{"formula": "Au₂MgF₁₂", "sg": "P4̄m2, No. 115", "case": "at 0.5 GPa", "xc": "B3LYP", "calculated smallest direct gap [eV]": 3.526}
{"formula": "MoRb₂F₆", "sg": "P3̄m1, No. 164", "case": "on the lattice of Cs2MoF6", "xc": "HSE12s", "total magnetic moment per atom [μ_B/atom]": 0.22}
{"formula": "hexalithium uranate (Li₆UO₆)", "sg": "R3̄m, No. 166", "case": "+1% uniaxial strain along [1-100]", "xc": "DFT (r2SCAN)", "calculated smallest direct gap [eV]": 2.383}
{"formula": "21R-silicon carbide", "case": "+6.75% shear strain between [1-100] and [11-20]", "measured": "unstrained SiC (alpha, wurtzite, P63mc): electron mass 0.6 m_e (300 K)", "xc": "DFT (r2SCAN)", "average electron effective mass [m₀]": 0.41}
{"formula": "L12 GaFe₃", "case": "-1.5% uniaxial strain along [111]", "xc": "r2SCAN+SOC", "total magnetic moment per atom [μ_B/atom]": 1.79}
{"formula": "GdCsO₂", "sg": "P6₃/mmc, No. 194", "case": "+1.5% biaxial strain in the (0001) plane", "xc": "DFT (PBEsol)", "lattice parameter along the a axis [Å]": 3.613, "unit-cell parameter c [Å]": 13.42, "mass density [g/cm3]": 7.053, "mean nearest-neighbour (NN) spacing [Å]": 2.539, "shortest Gd–X distance (X in the first shell) [Å]": 2.365, "distance from Gd to its farthest first-shell neighbor [Å]": 2.365}
{"formula": "Ir₂Te", "sg": "P6₃/mmc, No. 194", "xc": "hybrid DFT (HSE06)", "ΔH_f [eV atom⁻¹]": 0.26}
{"formula": "NiCoBa₂N₂", "sg": "Pmmm, No. 47", "xc": "DFT (PBEsol)", "total magnetic moment per atom [μ_B/atom]": 0.00}
{"formula": "Nb2VAu2", "sg": "I4/mmm", "xc": "PET-MAD-S 1.6 (machine-learned potential)", "remark": "without LO-TO splitting", "highest optical phonon frequency at Γ [cm-1]": 259}
{"formula": "MoRh8", "sg": "I4/mmm", "case": "-3% biaxial strain in the (001) plane", "xc": "DFT (r2SCAN)", "lattice strain perpendicular to the (001) planes [%]": 2.931}
{"formula": "InGa2AlAs4", "sg": "P-42m", "xc": "PET-MAD-S 1.6 (machine-learned potential)", "atomic volume [Å³/atom]": 24.2}
{"formula": "BSF", "sg": "Amm2, No. 38", "xc": "RPA@r2SCAN", "ΔH_f [eV atom⁻¹]": -1.56}
{"formula": "Cd₃SbBr₃", "sg": "Pm3̄m, No. 221", "xc": "HSE12s", "calculated energy gap [eV]": 0.00}
{"formula": "AlGaIn₃Sb₅", "sg": "Imm2, No. 44", "xc": "DFT (r2SCAN)", "ΔH_f [eV atom⁻¹]": -0.23}
{"formula": "Mn₂NbTe₆", "sg": "C2/m, No. 12", "case": "+1.6% biaxial strain in the (010) plane, other dimensions held", "xc": "rVV10", "mean nearest-neighbour (NN) spacing [Å]": 2.694, "shortest Mn–X distance (X in the first shell) [Å]": 2.661, "distance from Mn to its farthest first-shell neighbor [Å]": 2.755}
{"formula": "BrI", "sg": "Cmcm, No. 63", "case": "-3% biaxial strain in the (001) plane", "xc": "revPBE0", "calculated smallest direct gap [eV]": 3.165}
{"formula": "Zr₇Y", "sg": "Immm, No. 71", "xc": "DFT (r2SCAN)", "mass density [g/cm3]": 6.154, "mean nearest-neighbour (NN) spacing [Å]": 3.076, "lattice parameter along the a axis [Å]": 3.228, "lattice parameter b [Å]": 10.01, "unit-cell parameter c [Å]": 12.16, "avg. NN distance at the Y site (14 neighbors) [Å]": 3.462}
{"formula": "C₁₄H₈Se₂", "sg": "P2₁/c, No. 14", "case": "+2% biaxial strain in the (100) plane", "xc": "DFT-LDA", "hole effective mass m_h* harmonically averaged over directions [m₀]": 3.203}
{"formula": "Pt₂NiCu", "sg": "P1̄, No. 2", "xc": "DFT (PBEsol)", "density of electronic states g(E) within roughly 0.2 eV on either side of the Fermi level [states/eV per atom]": 1.288, "spin polarization P close to the Fermi level [%]": -19.75, "maximum local spin moment [Bohr magnetons]": 0.466}
{"formula": "Ga₂Si₂P₃Br₃", "case": "atomically thin sheet", "xc": "DFT (r2SCAN)", "calculated energy gap [eV]": 2.39}
{"formula": "Sr3Al3Ge2TaO14", "sg": "P321", "xc": "DFT (PBEsol)", "G_VRH [GPa]": 47.75, "Young's modulus E in the Hill approximation [GPa]": 123.6, "elastic constant C11 [GPa]": 145.3, "elastic constant C12 [GPa]": 66.38, "elastic constant C13 [GPa]": 71.81}
{"formula": "SrN₆", "sg": "P2₁/m, No. 11", "xc": "hybrid DFT (HSE06)", "strong-absorption onset (α = 10 μm⁻¹) [eV]": 5.632, "reflectance at 589 nm [%]": 10.16, "refractive index at 589 nm": 1.935, "imaginary part of the refractive index at 589 nm": 0.000, "refractive index at 193 nm": 3.282, "imaginary part of the refractive index at 193 nm": 1.502}
{"formula": "GeSnTe₂", "sg": "P4/mmm, No. 123", "xc": "WC", "calculated energy gap [eV]": 0.00}
{"formula": "post-aragonite CaCO3", "sg": "Pmmn", "xc": "DFT (r2SCAN)", "remark": "doubtful", "average electron effective mass [m₀]": 1.84}